Simulation summary

Compound & Symmetry & Functional & Width of the transparency window above the lowest plasmon [eV] & Bandwidth of hyperbolic dispersion [eV] & C* & Color coordinate L* & a* & b* \\
\hline
Li$_4$AuH$_3$ & R$\bar{3}$m, rhombohedral & DFT-r2SCAN & 0.00 & 1.86 & 36 & 65 & 16 & 32 \\
Li$_3$MgPd$_2$Ge$_2$ & R$\bar{3}$m, rhombohedral & DFT-r2SCAN & 0.00 & 0.00 & 28 & 71 & 9 & 27 \\
Sc$_2$Hf$_3$Ti$_7$N$_{12}$ & P4/mmm, tetragonal & DFT-r2SCAN & 0.00 & 0.00 & 70 & 85 & -2 & 70 \\
Sr$_2$Cu$_3$O$_5$ & Cmmm, orthorhombic & DFT-r2SCAN & 0.00 & 1.72 & 9 & 58 & -2 & 9 \\
LiBa$_2$Sb$_3$ & I4mm, tetragonal & r2SCAN+rVV10 & 0.00 & 1.71 & 23 & 61 & 23 & -1 \\
Ti$_4$CNF$_4$ & P2/m, monoclinic & r2SCAN+rVV10 & 0.00 & 1.36 & 4 & 77 & 0.00 & 4 \\
CuIn2Se4 & I-4 & r2SCAN+rVV10 & 0.00 & 0.00 & 14 & 53 & -3 & -14 \\
CsNa$_2$MgP & P4/nmm, tetragonal & r2SCAN+rVV10 & 0.00 & 0.49 & 41 & 62 & -4 & 40 \\
LiInI & Cmcm, orthorhombic & r2SCAN+rVV10 & 1.05 & 1.64 & 7 & 78 & -7 & 1 \\
1H-CaAlSi & P$\bar{6}$m2, hexagonal & DFT-r2SCAN & 0.00 & 0.14 & 9 & 70 & -9 & -1 \\
Cu$_2$TeI & P4mm, tetragonal & r2SCAN+rVV10 & 0.00 & 0.88 & 21 & 45 & 20 & -5 \\
dicalcium nitride & R$\bar{3}$m, rhombohedral & DFT-r2SCAN & 0.47 & 1.04 & 3 & 51 & -3 & -2 \\
Sn$_2$TaS$_2$ & R3m, rhombohedral & DFT-r2SCAN & 0.00 & 0.00 & 8 & 81 & 2 & 7 \\
ZrSCl & Pmmn, orthorhombic & r2SCAN+rVV10 & 0.43 & 1.97 & 26 & 66 & 2 & 26 \\
Sc$_2$OCl$_2$ & R$\bar{3}$m, rhombohedral & r2SCAN+rVV10 & 0.41 & 0.09 & 14 & 53 & -2 & 14 \\
orthorhombic perovskite SrNbO$_3$ & - & DFT-r2SCAN & 2.72 & 0.00 & 88 & 62 & 48 & 73 \\